First-principles data

| Crystal | Symmetry | Case | Theory | Remark | Result |
|---|---|---|---|---|---|
| Pt4NiCu3 | P4/mmm | - | DFT-r2SCAN | - | density of states within about 0.2 eV of the Fermi level 0.644 states/eV per atom; spin polarisation near the Fermi level -33.67 %; largest spin moment on one atom 1.101 μB |
| HfIr5Al4 | P4/mmm, no. 123 | - | vdW-DF-C09 | - | density of states within about 0.2 eV of the Fermi level 0.223 states/eV per atom |
| Cr3Pt2Pd5 | P4/mmm | - | DFT-r2SCAN | - | density of states within about 0.2 eV of the Fermi level 0.964 states/eV per atom; spin polarisation near the Fermi level 56.02 %; largest spin moment on one atom 3.304 μB |
| Mo3Co2NiSi3 | P3m1, no. 156 | - | DFT-r2SCAN | - | density of states within about 0.2 eV of the Fermi level 0.533 states/eV per atom |
| MnPtCo3Ni3 | Amm2, no. 38 | (010) in-plane biaxial strain of +0.5% | DFT-PBEsol | - | density of states within about 0.2 eV of the Fermi level 1.206 states/eV per atom; spin polarisation near the Fermi level -32.27 %; largest spin moment on one atom 2.926 μB; energy relative to the unstrained cell 0.208 meV/atom; mean in-plane stress, positive in tension 1.022 GPa |
| Li7Cu | Fmmm, no. 69 | lattice fixed to that of Au7Cu | HSE12 | - | density of states within about 0.2 eV of the Fermi level 0.366 states/eV per atom |
| Cu2Zn3Ga3 | R32, no. 155 | lattice fixed to that of Ag2Zn3Ga3 | SG4 | - | density of states within about 0.2 eV of the Fermi level 0.225 states/eV per atom |
| rock-salt CdTe | Fm-3m | - | GW (G0W0@PBEsol) | - | density of states within about 0.2 eV of the Fermi level 0.434 states/eV per atom; mean Fermi velocity 5.521 10⁵ m/s |
| W3Nb | Cmcm, no. 63 | lattice fixed to that of Ta3Nb | MS-B86bl | doubtful | density of states within about 0.2 eV of the Fermi level 0.369 states/eV per atom |
| Al5N2As2Sb | Cm | - | r2SCAN-L | - | density of states within about 0.2 eV of the Fermi level 0.114 states/eV per atom |
| Hf4NiGaN2 | P-6m2, no. 187 | - | DFT-r2SCAN | - | density of states within about 0.2 eV of the Fermi level 0.609 states/eV per atom |
| BaCaRh4In2 | P2/m, no. 10 | (001) in-plane biaxial strain of +3.6% | DFT-r2SCAN | - | density of states within about 0.2 eV of the Fermi level 0.718 states/eV per atom; energy relative to the unstrained cell 18.58 meV/atom; mean in-plane stress, positive in tension 3.363 GPa |
| ScNi6Zn | P-6m2 | - | DFT-r2SCAN | - | density of states within about 0.2 eV of the Fermi level 0.809 states/eV per atom; spin polarisation near the Fermi level -63.40 %; largest spin moment on one atom 0.392 μB |
| tetragonal SrCuO2 | - | - | PBEsol+SOC | - | density of states within about 0.2 eV of the Fermi level 0.182 states/eV per atom; mean Fermi velocity 6.651 10⁵ m/s |
| Zr3V3Ir2 | Pmm2, no. 25 | - | MS-PBEl | - | density of states within about 0.2 eV of the Fermi level 0.944 states/eV per atom |
| Zr3Mo3Ge2Si | P-62m, no. 189 | - | DFT-HSE06 | - | density of states within about 0.2 eV of the Fermi level 0.668 states/eV per atom |
| Hf3ZrBi2As2 | P3m1, no. 156 | - | r2SCAN+SOC | - | density of states within about 0.2 eV of the Fermi level 0.227 states/eV per atom |
| Nb3Au | Pm-3n, no. 223 | (111) in-plane biaxial strain of +3% | DFT-HSE06 | - | density of states within about 0.2 eV of the Fermi level 1.017 states/eV per atom |
| Pd2Ir3Ni2 | R3m, no. 160 | - | r2SCAN+rVV10 | - | density of states within about 0.2 eV of the Fermi level 1.206 states/eV per atom |
| Cu3GaS6 | Cmmm, no. 65 | - | MS-B86bl | doubtful: it relaxed to a cell whose proportions differ from the given one's by over 8% | density of states within about 0.2 eV of the Fermi level 0.575 states/eV per atom |
| HfIr | Pm-3m | on the lattice of TiIr | vdW-DF-cx | - | density of states within about 0.2 eV of the Fermi level 0.783 states/eV per atom; mean Fermi velocity 6.757 10⁵ m/s |
| Sc2MnCuSi4 | Amm2, no. 38 | (001) in-plane biaxial strain of +1.2% | BEEF-vdW | - | density of states within about 0.2 eV of the Fermi level 0.512 states/eV per atom; energy relative to the unstrained cell 3.730 meV/atom; mean in-plane stress, positive in tension 3.536 GPa |
| 2H-NbSe2 | P63/mmc, no. 194 | - | vdW-DF3-opt2 | doubtful: a label or description may not fit the structure that was computed | density of states within about 0.2 eV of the Fermi level 0.970 states/eV per atom; shear modulus (Hill average) 20.97 GPa; Young's modulus (Hill average) 54.73 GPa; energy relative to the octahedral (1T) structure -18.80 meV/atom |
| Sc6Ga2N | Fm-3m, no. 225 | - | DFT-HSE06 | - | density of states within about 0.2 eV of the Fermi level 0.765 states/eV per atom; shear modulus (Hill average) 57.56 GPa; Young's modulus (Hill average) 141.0 GPa; elastic constant C11 143.7 GPa; elastic constant C12 56.45 GPa; elastic constant C44 69.31 GPa |